Simulation summary

the reaction SiH2F2* → SiH2F* + F* on Ni-terminated δ-Ni2Si(100) (axes b < a < c) | rev-vdW-DF2 (remark: it probably has a faster way to split) | Si-F distance in the transition state (breaking bond): 2.02 Å | magnitude of the transition state's imaginary frequency (rigid slab): 145 cm-1 | net Bader charge on the adsorbate in the transition state: -0.49 e | zero-point correction to the forward barrier: -0.04 eV
SiF(CH3)2* → Si(CH3)2* + F* on W(110) | rev-vdW-DF2 | Si-F distance in the transition state (breaking bond): 2.33 Å | magnitude of the transition state's imaginary frequency (rigid slab): 161 cm-1 | net Bader charge on the adsorbate in the transition state: -0.65 e | zero-point correction to the forward barrier: -0.03 eV
dissociation of adsorbed SiClF3 into adsorbed SiClF2 and an adsorbed F atom on Si-terminated IrSi(011) (axes b < a < c) | rev-vdW-DF2 | Si-F distance in the transition state (breaking bond): 1.70 Å | magnitude of the transition state's imaginary frequency (rigid slab): 123 cm-1 | net Bader charge on the adsorbate in the transition state: -0.32 e | zero-point correction to the forward barrier: -0.03 eV
the reaction SiCl2F2* → SiCl2F* + F* on Ni/Si-terminated NiSi(111) | rev-vdW-DF2 (remark: the saddle is mainly another motion than the bond's breaking) | Si-F distance in the transition state (breaking bond): 1.67 Å | magnitude of the transition state's imaginary frequency (rigid slab): 63 cm-1 | net Bader charge on the adsorbate in the transition state: -0.38 e | zero-point correction to the forward barrier: -0.03 eV